DFT results

Crystal & Symmetry & Case & measured & Functional & Remark & Result \\
\hline
CaNi$_2$Cd & R$\bar{3}$m, No. 166 & - & - & r2SCAN meta-GGA & without LO-TO splitting & highest zone-center phonon frequency 245 cm-1 \\
Co$_2$C & Pnnm, No. 58 & - & - & HSE06 hybrid DFT & without LO-TO splitting & highest zone-center phonon frequency 666 cm-1 \\
Nb$_3$Ru$_6$MnFe$_2$ & Immm, No. 71 & - & - & PBEsol+DMFT & - & largest lasting moment of a d shell in the paramagnet 3.795 μB; largest instantaneous moment of a d shell 3.926 μB \\
Hf$_2$ZrTe$_5$Se & Cm, No. 8 & - & - & BEEF-vdW & - & volume 31.8 Å³/atom \\
A-type Y$_2$O$_3$ & - & - & Y2O3 (cubic, Ia-3): band gap = 5.6 eV & DD-RSH-CAM+SOC & - & computed band gap 7.12 eV \\
Ba$_2$LuZrO$_6$ & C2/m, No. 12 & - & - & DFT (PBEsol) & - & density of states within about 0.2 eV of the Fermi level 1.012 states/eV per atom; shear modulus (Hill average) 42.81 GPa; Young's modulus (Hill average) 115.4 GPa; Poisson's ratio (Hill average) 0.348; longitudinal speed of sound in a polycrystal 5.112 km/s; transverse speed of sound in a polycrystal 2.467 km/s \\
IrPdGe$_4$ & P4/mmm, No. 123 & - & - & DFT (PBEsol) & - & lowest optical phonon at the zone centre (negative if imaginary) 91.03 cm⁻¹ \\
Ga$_4$C$_2$SSe & I$\bar{4}$, No. 82 & with the lattice vectors of Al$_4$C$_2$SSe & - & mBJ & - & computed band gap 2.29 eV \\
Au$_4$AgIn & C2/m, No. 12 & uniaxially strained by +1.6% along [001] & - & r2SCAN meta-GGA & without LO-TO splitting & highest zone-center phonon frequency 145 cm-1 \\
D022 VAl$_3$ & I4/mmm, No. 139 & - & - & r2SCAN meta-GGA & without LO-TO splitting & highest zone-center phonon frequency 401 cm-1 \\
Ba$_2$Y$_2$O$_5$ & C2/m, No. 12 & - & - & PET-OMAD-S (machine-learned potential) & - & bulk modulus 105 GPa \\
CdHg6Se5Te2 & R3m & on the lattice of MgHg6Se5Te2 & - & DFT (PBEsol) & without LO-TO splitting & highest zone-center phonon frequency 188 cm-1 \\
Au$_3$GeS$_4$ & I$\bar{4}$2m, No. 121 & - & - & DFT (PBEsol) & without LO-TO splitting & highest zone-center phonon frequency 324 cm-1 \\
HgZnSeS & Cc, No. 9 & uniaxially strained by -2.4% along [010] & - & MACE-MPA-0 (machine-learned potential) & - & energy relative to the unstrained cell 2.380 meV/atom; uniaxial stress, positive in tension -1.259 GPa \\
NbMo$_2$ & Cmcm, No. 63 & 4 GPa & - & r2SCAN meta-GGA & - & lattice constant a 3.177 Å; lattice constant b 13.54 Å; lattice constant c 4.489 Å; density 9.798 g/cm³; mean distance to the nearest neighbour 2.711 Å; shortest distance from Nb to its first shell of neighbours 2.750 Å \\
CsRbCaH$_4$ & I4mm, No. 107 & sheared by +1.5% between the [100] and [001] axes & - & r2SCAN meta-GGA & - & lowest optical phonon at the zone centre (negative if imaginary) 53.76 cm⁻¹; mean electronic relative permittivity 2.907; long-wavelength refractive index (mean over directions) 1.705 \\
Cd$_2$C$_3$ & C2/m, No. 12 & - & - & r2SCAN meta-GGA & - & volume 15.0 Å³/atom \\
La$_2$AuZnSi$_2$ & P$\bar{6}$m2, No. 187 & - & - & r2SCAN meta-GGA & - & bulk modulus 87 GPa \\
Sc5Au & C2/m & - & - & DFT (PBEsol) & - & volume 22.0 Å³/atom \\
Tl$_2$CdGeS$_4$ & I$\bar{4}$2m, No. 121 & - & - & TPSSh & - & computed band gap 1.56 eV \\
InGa4N5 & I-4 & - & - & DFT (PBEsol) & - & formation energy -0.44 eV/atom \\
CdZn$_3$Se$_2$Te$_2$ & Pm, No. 6 & (010) biaxial strain, ε$_∥$ = -3.6%, ε$_⊥$ = 0 & - & Stillinger-Weber (force field) & - & energy relative to the unstrained cell 35.52 meV/atom; mean in-plane stress, positive in tension -6.468 GPa \\
Y$_2$ZrIn$_2$ & Immm, No. 71 & - & - & DFT (PBEsol) & - & phonon-limited resistivity at 300 K 65.1 μΩ cm \\
Ca$_2$S$_5$O & C2, No. 5 & - & - & HSE06 hybrid DFT & - & volume 21.9 Å³/atom \\